Formula  Space group  Case  Method  Remark  Result
fluorine substituting for oxygen in amorphous indium gallium oxide with In:Ga = 1:2  -  where the host O had one 1.78 Å bond to Ga and two bonds to In of 2.05 and 2.12 Å  HSE06  a learned potential made the glass; not checked against measurements; one site in one model  Fermi level, counted upwards from the conduction band minimum, at which the ion takes two electrons and parts into a neutral O vacancy and a distant ion (charge +1) 0.23 eV
GaN(0001) covered with ¾ Cl per top-layer Ga  -  one impact of a neutral 15 eV Ar atom, impinging along the normal 0.1 Å from the top atom (Cl), path 0.13 Å from Cl raised 2.1 Å above the top and 0.40 Å from Ga at the top, 0 K substrate  r2SCAN molecular dynamics  the total energy wasn't well conserved; one trajectory, not a mean  final kinetic energy E_k of the atoms left behind after a 337 fs simulation 5.44 eV; final potential energy gain after 337 fs 5.35 eV; energy dissipated by the damping representing the surrounding solid by the end of the 337 fs run 2.48 eV
bare Rh(111) surface  -  C atom (bonded to 3 H and C; one of 3 alike) of intact adsorbed tBuOH, surface concentration Γ = 1.01 nm⁻²  RPBE ΔSCF on r2SCAN+rVV10 geometries  not checked against measurements  core-level C 1s binding-energy shift (relative to C bonded to 3 H and C in gaseous tBuOH, after adding the adsorbate-free surface's work function) -0.93 eV
bare wurtzite ZnO(10-10)  -  surface Zn atom (bonded to 3 O, and to Cl of the adsorbate; 0.1 Å below the adsorbate-free surface's top heavy atom) beside the adsorbed product of the step Si2Cl6 → SiCl3* + SiCl3* (SiCl3 = trichlorosilyl), coverage 0.75 per nm²  HSE06 ΔSCF on r2SCAN+rVV10 geometries  its lab check passed, but had no case like this; the product may have lower forms  Zn 2p3/2 core-level shift with respect to the substrate line 0.26 eV
clean copper (100) surface  -  ordered monolayer of C6H6O (R-OH → RO* + ½ H2, R = phenyl), 2-molecule cell, 3.94 molecules/nm²  BEEF-vdW on rev-vdW-DF2 geometries  not checked against measurements  monolayer formation energy per molecule from the uncoated substrate and the vapor (negative values favorable) -0.35 eV; work function of the bare surface 4.74 eV
BH3 adsorbed on the Mo(321) surface precovered with 6.3 × 10^14 Br atoms/cm²  -  supercell area of 1.11 nm²  optB88-vdW//rev-vdW-DF2  the same calculation in rev-vdW-DF2 missed its lab check on clean surfaces  adsorption energy ΔE_ads (exothermic negative) -2.05 eV; change in adsorption energy relative to the clean surface (positive = weaker binding) 0.59 eV
amorphous oxide with a metal composition of In:Ga:Zn = 5:1:3  -  H atom (of a hydroxyl; nearest O at 0.985 and 2.30 Å; its O has In at 2.19 Å (which has 6 O), In at 2.32 Å (5 O), In at 2.41 Å (6 O); H at 1.59 Å) at two interstitial H from a split H2 (charge 0; as one H on metal and a hydroxyl; the metals nearest to either H are Zn at 1.7 Å, Zn at 2.0 Å, In at 2.5 Å, In at 2.6 Å and In at 2.6 Å)  LAK on r2SCAN geometries  such values missed their lab check, which had only other elements; a learned potential made the glass  ²H quadrupole coupling C_Q (eQV_zz/h) 0.236 MHz; EFG asymmetry parameter η 0.04
2D PbSnSe2 (SnS prototype), top Sn+Se, bottom Pb+Se  -  uniform polarization reversal, lattice kept fixed, s = all-atom arc length along the path  r2SCAN+rVV10  not checked against measurements  armchair-direction polar displacement of the metals at reaction coordinate s = 0.52 Å -0.16 Å; armchair-direction polar displacement of the metals at reaction coordinate s = 0.58 Å -0.20 Å; armchair-direction polar displacement of the metals at reaction coordinate s = 0.63 Å -0.22 Å
the reactant complex of the gas-phase ligand exchange CuI + AlH(CH3)2 → CuH + Al(CH3)2I  -  singlet  PW6B95-D3(BJ)//ωB97X-D3(BJ)  not checked against measurements  relative enthalpy at 298 K (vs. separated reactants) -131.1 kJ/mol
amorphous indium-zinc oxide (1:2 In:Zn)  -  Zn atom (bonded to 4 O; to 5 O without the defect; 3.54 Å from the defect) at an O vacancy holding one H (charge +1; as H on metal; the missing O was bonded to 1 In and 3 Zn; nearest metals Zn at 1.9 Å, Zn at 2.0 Å, In at 2.3 Å, Zn at 2.6 Å and Zn at 3.4 Å)  r2SCAN  not checked against measurements; a learned potential made the glass; without the cell's charged background, about 0.2 eV higher per unit of positive charge; with the core hole its sign may differ  initial-state Zn 1s core-level binding energy shift relative to the Zn average in the defect-free film 0.52 eV; Zn 1s BE shift (initial state only, same atom, defective minus pristine) -0.02 eV
amorphous HfO2 with 6.7 OH per nm²  -  C atom (bonded to N and 3 C) of intact adsorbed tBuNH2, coverage 0.84 per nm²  r2SCAN ΔSCF on r2SCAN+rVV10 geometries  not checked against measurements; one small patch, and a learned potential made the glass  core-level C 1s binding-energy shift (relative to C bonded to N and 3 C in gaseous tBuNH2) -0.46 eV; initial-state part of the C 1s shift (relative to C bonded to N and 3 C in gaseous tBuNH2) 0.68 eV; final-state (screening) part of the C 1s shift (relative to C bonded to N and 3 C in gaseous tBuNH2) -1.14 eV
amorphous In-Ga-Zn oxide (In:Ga:Zn = 1:4:1)  -  Ga atom (neighbours O at 1.83, 1.88 and 1.96 Å; H at 1.54 Å; nearest metal Ga at 2.81 Å; 1.54 Å from the defect) at interstitial H (charge -1; as H on metal; nearest metals Ga at 1.5 Å, Ga at 2.6 Å, Ga at 2.6 Å, In at 2.9 Å and Zn at 3.2 Å)  r2SCAN  not checked against measurements; a learned potential made the glass; usually not the lowest form at this charge; includes a lasting rearrangement of the glass; without the cell's charged background, about 0.2 eV higher per unit of positive charge; with the core hole its sign may differ  initial-state Ga 1s core-level binding energy shift relative to the Ga average in the defect-free film 0.06 eV; Ga 1s BE shift (initial state only, same atom, defective minus pristine) 0.14 eV
gas-phase addition pathway from RuOF4 + HF to Ru(OH)F5  -  -  ωB97X-D3(BJ)  spin-contaminated  H–F distance in the product (broken bond) 2.28 Å; MBO of the broken H–F bond in the product 0.00; length of the newly formed Ru–F bond in the product 1.85 Å; Mayer bond order (MBO) of the newly formed Ru–F bond in the product 0.84; length of the newly formed H–O bond in the product 0.99 Å; Mayer bond order (MBO) of the newly formed H–O bond in the product 0.91
amorphous indium-zinc oxide (1:5 In:Zn)  -  O atom (bonded to 2 In and 2 Zn at 1.96 to 2.23 Å), non-defective cell, melt-quench realization 5  r2SCAN  such values missed their lab check; a learned potential made the glass  C_Q (e²qQ/h) of ¹⁷O 4.24 MHz; EFG asymmetry parameter η 0.07
monoclinic ZrO2  P21/c  Ta on Zr's site next to a vacancy of O, in its lowest form at each charge  DD-r2SCAN  the supercell may bias an open shell's anisotropy; not checked against measurements  algebraically smallest eigenvalue of P_ij, the elastic dipole tensor, in the 0 charge state (positive if the crystal expands) -6.9 eV; middle principal value of the elastic dipole tensor P_ij at q = 0 (positive = expands the crystal) -5.8 eV; largest eigenvalue of the defect force-dipole tensor at charge 0 (positive when the defect expands the lattice) -4.2 eV
C on Si's site with added H near the interface of nitrided SiO2 on the polar faces of 4H-SiC  -  3.2 Å deep on the 4H-SiC side of interface 1, nitrided SiO2/Si-face 4H-SiC(0001)  r2SCAN  one site in one model; the passivant doesn't stay bonded at the defect; not checked against measurements  ΔE_rxn of passivation by atom exchange with molecular H2 (< 0 if exothermic, mid-gap Fermi level in 4H-SiC) -0.58 eV
splitting of chemisorbed AlHF2 into adsorbed AlHF and a fluorine adatom on Al-terminated Ni2Al3(10-11)  -  -  r2SCAN+rVV10//rev-vdW-DF2  this method puts whole depositions too far uphill  reaction energy at infinite separation of the adsorbed species 0.27 eV
amorphous In-Ga-Zn oxide (In:Ga:Zn = 2:1:3)  -  O atom (bonded to 1 In and 3 Zn; 2.82 Å from the defect) at interstitial H (charge -1; as H on metal; nearest metals Zn at 1.7 Å, In at 1.8 Å, Zn at 2.7 Å, Zn at 2.8 Å and Zn at 3.0 Å)  HSE06 on r2SCAN geometries  such values missed their lab check; a learned potential made the glass; usually not the lowest form at this charge; includes a lasting rearrangement of the glass  C_Q (e²qQ/h) of ¹⁷O -3.28 MHz
dissociation of adsorbed Al(C2H5)3Cl into adsorbed Al(C2H5)2Cl and C2H5 on Al/Cu-terminated η2-CuAl(001) (axis setting b < c < a)  -  -  harmonic transition-state theory on r2SCAN+rVV10//rev-vdW-DF2  the same calculation in rev-vdW-DF2 missed its lab check on barriers  log10 of the rate constant of the forward reaction in s⁻¹ at 200 °C 6.9; log10 of the rate constant of the forward reaction in s⁻¹ at 300 °C 7.8; log10 of the rate constant of the forward reaction in s⁻¹ at 400 °C 8.4; log10 of the site-normalized backward rate constant in s⁻¹ at unit coverages, 300 °C 0.9
zircon-type hafnium(IV) silicate  -  lanthanum–lanthanum defect pair (La(Hf)–La(Hf)), charge -1, spin 1/2, about C2h symmetry, nucleus: O with 1 Si at 1.61 Å and 2 La at 2.33 to 2.38 Å, with the most spin, mean of 2 alike  DD-PBE0 on HSE06 geometries  -  isotropic hyperfine parameter a for ¹⁷O -21.0 MHz; ¹⁷O anisotropic hfi parameter (A∥ − a)/2 -45.0 MHz; net unpaired spin inside the atomic Voronoi polyhedron 0.275 electrons
AlH2(CH3)* → AlH(CH3)* + H* step on Al-terminated D0₂₃-ZrAl3(110)  -  -  harmonic transition-state theory on optB88-vdW//rev-vdW-DF2  the same calculation in rev-vdW-DF2 missed its lab check on barriers  log10 of the rate constant of the forward reaction in s⁻¹ at 200 °C 10.2; log10 of the rate constant of the forward reaction in s⁻¹ at 300 °C 10.9; log10 of the rate constant of the forward reaction in s⁻¹ at 400 °C 11.3; log10 of the site-normalized backward rate constant in s⁻¹ at unit coverages, 300 °C 12.0; base-10 logarithm of the reactive sticking coefficient at 300 °C 0.0
W (wolfram)  Im-3m  randomly distributed substitutional S on W sites, N_defects/N_sites = 6.0/100  r2SCAN on PBEsol geometries  not fully relaxed  density of states at the Fermi level 0.43 states/(eV atom)
Al2O3(0001) (α phase, clean surface)  -  O atom (bonded to C; one of 3 alike) of intact adsorbed dicobalt hexacarbonyl tert-butylacetylene, surface concentration Γ = 0.73 nm⁻²  r2SCAN+rVV10  a bond of the surface opens  r(O-C) 1.14 Å; Δz above the uppermost heavy atom of the adsorbate-free surface 5.3 Å
AlP  F-43m  in shear on (111) along [-1-12], other stresses relaxed  r2SCAN  past the first instability in r2SCAN  shear stress based on instantaneous area at a shear strain γ of 28% 14.4 GPa; shear stress based on instantaneous area at a shear strain γ of 31.5% 15.4 GPa; shear stress based on instantaneous area at a shear strain γ of 32.9% 15.5 GPa; shear stress based on instantaneous area at a shear strain γ of 35% 15.3 GPa; shear stress based on instantaneous area at a shear strain γ of 38.5% 13.9 GPa